Calculated properties

- gas-phase dissociative ionization e⁻ + WCl5(OiPr) → WCl5 + OiPr⁺ (rearranged) + 2 e⁻: PBE0-D3(BJ)//ωB97X-D3(BJ) (remark: not checked against measurements) thermochemical threshold at 0 K 8.52 eV
- gas-phase DI channel e⁻ + MoOBr2 → 2e⁻ + MoBr2⁺ + O: B2GP-PLYP-D3(BJ)//ωB97X-D3(BJ) (remark: not checked against measurements) thermochemical threshold at 0 K 15.21 eV
- the gas-phase dissociative electron attachment e⁻ + GeCpCl3 → GeCpCl2 + Cl⁻: B2GP-PLYP-D3(BJ)//ωB97X-D3(BJ) (remark: not checked against measurements) thermochemical threshold at 0 K 0.44 eV
- gas-phase dissociative electron attachment e⁻ + SiH3(StBu) → SiH3⁻ + StBu: r²SCAN-D4//ωB97X-D3(BJ) (remark: not checked against measurements) thermochemical threshold at 0 K 2.15 eV
- gas-phase dissociative ionization e⁻ + Me2S2 → CH3SS + CH3⁺ + 2 e⁻, parent molecule: dimethyl disulfide: B2GP-PLYP-D3(BJ)//ωB97X-D3(BJ) (remark: not checked against measurements) thermochemical threshold at 0 K 12.15 eV
- the gas-phase dissociative ionization e⁻ + GeFCl → GeF + Cl⁺ + 2 e⁻: B2GP-PLYP-D3(BJ)//ωB97X-D3(BJ) (remark: not checked against measurements) thermochemical threshold at 0 K 17.08 eV
- the gas-phase dissociative electron attachment e⁻ + MnO2Cl → MnO2⁻ + Cl: CCSD(T)//ωB97X-D3(BJ) (remark: not checked against measurements; some of this molecule's thresholds have a large triples correction; a ground state's spin is unsure; spin-contaminated) thermochemical threshold at 0 K 1.18 eV
- gas-phase DI channel e⁻ + WF5Cl → 2e⁻ + WF5⁺ + Cl: r²SCAN-D4//ωB97X-D3(BJ) (remark: not checked against measurements) thermochemical threshold at 0 K 12.37 eV
- gas-phase dissociative ionization e⁻ + n-C6H14 → CH3CH2CHCH2CH2CH3 + H⁺ + 2 e⁻, parent molecule: hexane: ωB97M-V//ωB97X-D3(BJ) thermochemical threshold at 0 K 17.62 eV
- gas-phase dissociative electron attachment e⁻ + MoO2Me → MoO2⁻ + CH3: r²SCAN-D4//ωB97X-D3(BJ) (remark: not checked against measurements) thermochemical threshold at 0 K 0.93 eV
- gas-phase electron-impact dissociative ionization Al(OH2) + e⁻ → H2O⁺ + Al + 2e⁻: r²SCAN-D4//ωB97X-D3(BJ) (remark: not checked against measurements; a structure keeps a stray imaginary mode; the neutral has a lower form) thermochemical threshold at 0 K 12.72 eV
- gas-phase dissociative electron attachment e⁻ + Ti(NH2)(NMe2) → Ti(NH2) + NMe2⁻: ωB97M-V//ωB97X-D3(BJ) (remark: not checked against measurements; a structure keeps a stray imaginary mode) thermochemical threshold at 0 K 3.00 eV
- gas-phase dissociative electron attachment e⁻ + Al(CH2tBu)Cl2 → AlCl2⁻ + CH2tBu: PBE0-D3(BJ)//ωB97X-D3(BJ) (remark: not checked against measurements) thermochemical threshold at 0 K 1.07 eV
- SH⁺ + AlH + 2e⁻ fragmentation channel of gas-phase AlH(SH) under electron impact: CCSD(T)//ωB97X-D3(BJ) (remark: not checked against measurements) thermochemical threshold at 0 K 12.93 eV
- the gas-phase dissociative ionization e⁻ + SiCpH3 → SiH3 + Cp⁺ + 2 e⁻: CCSD(T)//ωB97X-D3(BJ) (remark: not checked against measurements) thermochemical threshold at 0 K 11.41 eV
- the gas-phase dissociative electron attachment e⁻ + TiCl4(PMe3) → TiCl3(PMe3)⁻ + Cl: PBE0-D3(BJ)//ωB97X-D3(BJ) (remark: not checked against measurements) thermochemical threshold at 0 K 1.72 eV